BeMnO₂ (No. 122); TM (remark: not the ground state); average electron effective mass: 0.36 m₀
KBaSrO6At (F-43m); HSE06; average electron effective mass: 0.51 m₀
InHF₂ (No. 194); PBEsol; average electron effective mass: 0.57 m₀
Ge₃Cl₈ (No. 219), under an applied pressure of 6 GPa; r2SCAN+D3(BJ); average electron effective mass: 1.53 m₀